rhombohedral SbN9 in R-3, at 4 GPa | r2SCAN+D3(BJ) | relative change in volume ΔV/V0: -12.55 %
monoclinic MgGaScSe2Te2 in C2 | GGA-PBEsol (remark: doubtful) | low-frequency dielectric constant: 11
rhombohedral In4P3As in R-3m | r2SCAN meta-GGA | volume: 21 Å3/atom
tetragonal SrCo2Ge2 in I4/mmm | r2SCAN meta-GGA (remark: without LO-TO splitting) | highest-frequency Γ mode without LO–TO splitting: 298 1/cm
SrNiGaGe2 in I4mm, on the lattice of SrNiSnGe2 | r2SCAN+rVV10 | electronic DOS in a window of about ±0.2 eV centered on the Fermi energy: 0.339 states/eV per atom
orthorhombic Nb2H in C222 | HSE06 hybrid DFT | softest optical mode frequency at q = 0 (negative if unstable): 170.2 1/cm
In5P3Sb2 in I-4m2 | r2SCAN meta-GGA | Debye temperature ΘD from the average sound velocity: 251.8 K
PdPbF6 in R-3, +2% biaxial strain in the (0001) plane | r2SCAN meta-GGA | low-frequency dielectric constant: 10
trigonal Al3PBi2 in P3m1 | TASK | CBM effective mass: 0.25 mₑ
BaRu2GeP in I4mm | GGA-PBEsol | bulk modulus: 79 GPa
rhombohedral In3Al2P2Sb3 in R3m, on the lattice of In3Al2As2Sb3 | HSEsol | calculated E_gap: 0.0 eV
cubic Nb6RhAu in Pm-3 | DFT-LDA | electronic DOS in a window of about ±0.4 eV centered on the Fermi energy: 0.988 states/eV per atom | modulus of rigidity (Hill average): 87.72 GPa | isotropic Young's modulus in the Voigt–Reuss–Hill (VRH) scheme: 232.5 GPa | frequency of the highest optical mode at Γ in the computed cell: 273.8 1/cm | VRH Poisson's ratio: 0.325 | polycrystalline P-wave velocity: 5.618 km s⁻¹
tetragonal Rh2AgCu3 in P4/mmm, on the lattice of Rh2AgZn3 | GGA-PBEsol | total magnetic moment per atom: 0.2 Bohr magnetons per atom
orthorhombic YNiB2 in Amm2, at 6 GPa | OFR2 | electronic DOS in a window of about ±0.2 eV centered on the Fermi energy: 0.641 states/eV per atom | ⟨vF⟩: 2.675 10⁵ m/s
stannite-type Cu2CdSnTe4, +1.5% uniaxial strain along [100] | r2SCAN+rVV10 | calculated E_gap: 0.2 eV
triclinic Sb3AsO4F4 in P1 | HSE06+D3(BJ) | volume: 17 Å3/atom
rhombohedral KCd2BO3BrCl in R3, on the lattice of RbCd2BO3BrCl | r2SCAN meta-GGA | softest optical mode frequency at q = 0 (negative if unstable): 29.07 1/cm
Al3InS6 in Cm, +2% biaxial strain in the (001) plane | SCAN+rVV10 | calculated Eg (direct): 2.968 eV
orthorhombic LaYMo2N6 in Amm2 | GGA-PBEsol (remark: doubtful) | low-frequency dielectric constant: 26
orthorhombic Fe2Pd in Cmmm | MACE-MPA-0 (machine-learned potential) | E_f: 0.0 eV per atom
tetragonal Hf3Ti3Fe4Ni2 in I4/mmm | GGA-PBEsol | polycrystalline P-wave velocity: 5.053 km s⁻¹ | speed of sound (shear waves, polycrystal): 2.338 km s⁻¹ | Debye temperature ΘD from the average sound velocity: 326.1 K
monoclinic HfV2S2Se3Te in Cm | r2SCAN+D3(BJ) | calculated E_gap: 0.0 eV
hexagonal TiPtSi in P63mc | vdW-DF-cx (remark: doubtful: it includes the strain energy of another functional's geometry) | E_f: -1.0 eV per atom
orthorhombic Sr4BiMoH4 in Cmmm | HSE06 hybrid DFT | electronic DOS in a window of about ±0.4 eV centered on the Fermi energy: 0.143 states/eV per atom | spin polarization P close to the Fermi level: 31.03 % | modulus of rigidity (Hill average): 15.33 GPa | isotropic Young's modulus in the Voigt–Reuss–Hill (VRH) scheme: 39.68 GPa | frequency of the highest optical mode at Γ in the computed cell: 984.3 1/cm | maximum local spin moment: 4.466 μB
tetragonal MnGaGe in P4/nmm | PET-OMat-S (machine-learned potential) | softest optical mode frequency at q = 0 (negative if unstable): 86.46 1/cm
rhombohedral CoTaO3 in R-3, on the lattice of CoVO3 | SCAN+rVV10 | total magnetic moment per atom: 0.4 Bohr magnetons per atom
triclinic Li2InScSe3S in P1 | GGA-PBEsol (remark: without LO-TO splitting) | highest-frequency Γ mode without LO–TO splitting: 348 1/cm
Ba2CuN2 in I4/mmm, on the lattice of Ca2CuN2 | rev-vdW-DF2 | electronic DOS in a window of about ±0.2 eV centered on the Fermi energy: 0.334 states/eV per atom
cubic LiTaOsGe in F-43m | MS0 | CBM effective mass: 0.35 mₑ
orthorhombic Nb5Cr in Cmmm, at 5 GPa | HISS | calculated E_gap: 0.0 eV
cubic CuTeF6 in Fm-3m | SevenNet-0 (machine-learned potential) | polycrystalline P-wave velocity: 5.220 km s⁻¹ | speed of sound (shear waves, polycrystal): 2.379 km s⁻¹ | Debye temperature ΘD from the average sound velocity: 308.9 K
TaSi7C2Ge6 in Imm2 | HSE06 hybrid DFT | calculated E_gap: 0.0 eV